GGA-PBEsol predicts that Ba substituting for La in LaPt2B in P3212 (1 in 9) has a substitution energy of 1.32 eV.
HSE06 predicts that a neutral In vacancy (next to 12 Cu and 4 In) in Cu8In3Sn in P3m1 (36-atom cell) has a density of states within about 0.4 eV of the Fermi level of 0.224 states/eV per atom.
HSE06 gives chalcopyrite AgAlS2 a lattice constant a of 5.739 Å and a lattice constant c of 10.38 Å. As measured, it has a = 5.707, c = 10.28 Å (chalcopyrite, 298 K).
r²SCAN predicts that a (11-20) slab of V2Ru3Ge2 in R3m (6.2 Å thick film) has a surface energy of 2.25 J/m².
CAM-B3LYP gives a lanthanum dopant on an yttrium site in Y2ScN3 in P-3m1 (site fraction 1/18) a calculated widest gap near the Fermi level of 3.783 eV and a calculated gap between filled and empty levels of 3.783 eV.
HSE06 predicts that B-Ta2O5 has a calculated widest gap near the Fermi level of 4.642 eV and a calculated gap between filled and empty levels of 4.642 eV. Experiment gives Ta2O5 (phase not stated) a band gap of 4.0 eV (n-type).
HSE06 predicts that a (110) slab of Ti3Ru2 in P4/mmm (6.5 Å thick film) has a density of states within about 0.2 eV of the Fermi level of 0.539 states/eV per atom.
PBEsol+DMFT predicts that a zirconium dopant on a niobium site in Li3LaNb4O12 in Im-3 (site fraction 1/8) has a largest lasting moment of a d shell in the paramagnet of 0.138 μB and a largest instantaneous moment of a d shell of 1.418 μB.
GGA-PBEsol gives a neutral iridium monovacancy in IrPd3Al4 in R3 (relative to the pure elements, supercell of 32 atoms) a defect formation energy of 2.15 eV.
LDA gives a (0001) slab of V4Mo in R-3m (4.3 Å thick film) (remark: doubtful) a work function of 3.90 eV.
r²SCAN gives a (100) slab of HfAu4Ga in Cmmm (4.9 Å thick film) a mean distance to the nearest neighbour of 2.781 Å, a distance between the film's outermost nuclei of 2.947 Å and a shortest distance between two atoms of 2.727 Å.
SevenNet-l3i5 (machine-learned potential) predicts that CaPt2 in P63/mmc has a volume of 19.3 Å³ per atom.
PBEsol+DMFT gives a (010) slab of Cr2Ag2SbS6 in C2/m (5.4 Å thick film) a largest lasting moment of a d shell in the paramagnet of 3.126 μB and a largest instantaneous moment of a d shell of 3.378 μB.
HSE12s gives Cu2GeSeS2 in Cc a hole mass (harmonic mean over directions) of 0.386 m_e and an energy of mixing from Cu2GeSe3 and Cu2GeS3 in the Cc structure of 12.93 meV/atom.
PET-OMAD-S (machine-learned potential) gives a neutral titanium-on-tantalum antisite defect in Ti6TaAlC4 in P-6m2 (relative to the pure elements, supercell of 48 atoms) a defect formation energy of -0.06 eV.
HSE06 predicts that Cs6K4AgAuBi4 in C2/m (remark: doubtful: it includes the strain energy of another functional's geometry) has an energy of mixing from Cs3K2AuBi2 and Cs3K2AgBi2 in the R-3m structure of -0.296 meV/atom.
r2SCAN+rVV10+SOC gives a germanium dopant on a silicon site (next to 9 Ir and 1 Ni) in Ir3NiSi2 in Pmc2_1 (site fraction 1/8) a density of states within about 0.4 eV of the Fermi level of 0.555 states/eV per atom.
GGA-PBEsol gives a (11-20)-oriented slab of CaZrP2 (thickness: approx. 9 Å, indexing: ordered cell) a lattice constant a of 6.546 Å, a lattice constant b of 7.081 Å, a mean distance to the nearest neighbour of 2.609 Å and a height between the outermost atoms of 7.835 Å.
GGA-PBEsol predicts that a (10-11) slab of rhombohedral HoOF (6.4 Å thick film) has a largest spin moment on one atom of 3.855 μB.
r²SCAN predicts that Ag2TaPO6 in C2/m (remark: doubtful) has a hole mass (harmonic mean over directions) of 7.216 m_e.
r²SCAN gives the (110) surface of Mg2Y3Ag in P4/mmm (5.2 Å film) a mean distance to the nearest neighbour of 3.065 Å, a distance between the film's outermost nuclei of 3.061 Å and a shortest distance between two atoms of 2.927 Å.
GGA-PBEsol gives a (010) slab of Sr3Pd2Sn3 in C2/m (11.7 Å thick film) a mean distance to the nearest neighbour of 2.871 Å, a distance between the film's outermost nuclei of 9.372 Å and a shortest distance between two atoms of 2.612 Å.
r2SCAN+D3(BJ) gives a neutral selenium-on-tellurium antisite defect in ordered In0.5Ga0.5Se0.75Te0.25 in Cm (relative to the pure elements, supercell of 48 atoms) a defect formation energy of -0.51 eV.
r2SCAN+SOC gives a (100) slab of Ni2AgSn in Ama2 (8.8 Å thick film) a calculated band gap of 0.00 eV.